Simulation summary

* GaAl3P4 in Amm2, neutral Al vacancy (site 2 of 2), 32-atom cell, from the pure elements: PBEsol formation energy 5.02 eV
* La5InSe4 in I4/m: HSE06 theoretical band gap 0.00 eV
* tetragonal HfPdCu in #123, (110) facet, 7.1 Å thick: vdW-DF-C09 work function 4.07 eV
* K2Li2HfSe4 in C2/m: r2SCAN+rVV10+SOC (remark: doubtful) hole mass (harmonic mean over directions) 0.568 m_e
* SrMg2YAu4 in R-3m, neutral Au-on-Mg antisite, 32-atom cell, from the pure elements: PBEsol formation energy 0.29 eV
* alpha-Ta2C in P-3m1: HSE06 density of states within about 0.4 eV of the Fermi level 0.207 states/eV per atom, shear modulus (Hill average) 149.7 GPa, Young's modulus (Hill average) 380.8 GPa, elastic constant C11 504.0 GPa, elastic constant C12 184.7 GPa, elastic constant C13 146.2 GPa
* tetragonal Ti2MoSb in #123: PBEsol density of states within about 0.4 eV of the Fermi level 0.715 states/eV per atom
* orthorhombic Al2PSb in #31: r2SCAN formation energy -0.42 eV per atom
* monoclinic BaAu4As2 in #12, (100) facet, 4.0 Å thick: r2SCAN+D3(BJ)-ATM+SOC density of states within about 0.2 eV of the Fermi level 0.412 states/eV per atom
* hexagonal Nb2Cr3Si in #194: HSE06 density of states within about 0.4 eV of the Fermi level 0.319 states/eV per atom
* tetragonal Ta3NbMo2 in #123, (110) facet, 4.5 Å thick: vdW-DF-cx (remark: doubtful: it includes the strain energy of another functional's geometry) surface energy 3.09 J/m²
* NbMo3S3Se5 in Cm: HSE06+D3(BJ) (remark: doubtful: the average over energy may be far from the value at the Fermi level itself, and can even change the other way) density of states within about 0.4 eV of the Fermi level 0.227 states/eV per atom
* rhombohedral KNa2Au3AsP in #160: PBEsol+D3(BJ) (remark: doubtful: it includes the strain energy of another functional's geometry) formation energy -0.37 eV per atom
* rhombohedral Ga8PAs7 in #146, silicon-on-gallium substitution (Si_Ga) (site 2 of 4), on 1 of 16 sublattice sites: PBEsol (remark: doubtful: it includes the strain energy of another functional's geometry) substitution energy 0.97 eV
* Ti2Ta2Ge3Si5 in C2, In substituting for Si (next to 4 Ge, 5 Si, 3 Ta and 2 Ti), 1 in 10: r2SCAN lattice constant a 8.747 Å, lattice constant b 8.494 Å, lattice constant c 4.922 Å, mean distance from the doped site to its 14 nearest neighbours 2.937 Å, change in volume per atom 2.777 %
* delta′-Ti2N in #141, cadmium-on-titanium substitution (Cd_Ti), on 1 of 20 sublattice sites: MS-B86bl density of states within about 0.4 eV of the Fermi level 0.509 states/eV per atom
* HfNb2Se6, Ta substituting for Nb in a sheet, 1 in 6: r2SCAN+SOC (remark: doubtful: it includes the strain energy of another functional's geometry) substitution energy -0.33 eV
* monoclinic Ga2AsSb in #4, (100) facet, 11.4 Å thick: HISS+SOC density of states within about 0.2 eV of the Fermi level 0.165 states/eV per atom
* orthorhombic In5GaP2Sb4 in #25, magnesium-on-indium substitution (Mg_In) (site 4 of 5), on 1 of 10 sublattice sites: HSE06 (remark: doubtful: the cell isn't fully relaxed) substitution energy 0.28 eV
* FeB-type TiB, lead-on-titanium substitution (Pb_Ti), 6.25% Pb doping: HISS density of states within about 0.4 eV of the Fermi level 0.287 states/eV per atom
* tetragonal FeGa4Al in #140, indium-on-aluminum substitution (In_Al), on 1 of 4 sublattice sites: TASK (remark: doubtful) spin polarisation near the Fermi level -35.72 %, net spin moment of the cell 6.642 μB, largest spin moment on one atom 2.036 μB
* hexagonal Ga2TeS in #186, 2D sheet, thickness of 4 layers: HISS+SOC theoretical band gap 0.16 eV
* tetragonal BaSe2S in #113, (100) facet, 10.6 Å thick: r2SCAN ionization potential 5.16 eV
* CrB-type YSi in Cmcm, Lu substituting for Y, 1 in 16: r2SCAN+SOC density of states within about 0.4 eV of the Fermi level 0.485 states/eV per atom